Simulation summary

KBa2CoO4(O2) (Ibam) | r2SCAN+U | calculated density: 4.68 g/cm^3
ScMo2C2H (No. 71) | DFT-PBEsol | calculated density: 6.95 g/cm^3 | decomposition energy (negative if stable): 1 meV atom⁻¹ | density of states at the Fermi energy: 0.47 per eV per atom
chromium orthovanadate (No. 74) | r2SCAN+U | calculated density: 4.57 g/cm^3 | decomposition energy (negative if stable): 41 meV atom⁻¹
BaSrHgSn (No. 216) | DFT (r2SCAN) | calculated density: 6.42 g/cm^3 | decomposition energy (negative if stable): 11 meV atom⁻¹ | cohesive energy: 2.63 eV per atom
MnFeF5 (No. 15) | r2SCAN+U | calculated density: 3.71 g/cm^3 | decomposition energy (negative if stable): 17 meV atom⁻¹
TlCuIn2Te4 (No. 82) | DFT (r2SCAN) | calculated density: 5.74 g/cm^3 | decomposition energy (negative if stable): 150 meV atom⁻¹ | cohesive energy: 2.76 eV per atom
TlCuHfSe3 (No. 63) | r2SCAN+rVV10 | calculated density: 8.15 g/cm^3 | decomposition energy (negative if stable): -16 meV atom⁻¹ | cohesive energy: 4.54 eV per atom
Ta2Zn3Al14Ge (No. 129) | DFT (r2SCAN) | calculated density: 5.32 g/cm^3 | decomposition energy (negative if stable): 74 meV atom⁻¹ | cohesive energy: 3.80 eV per atom | density of states at the Fermi energy: 0.28 per eV per atom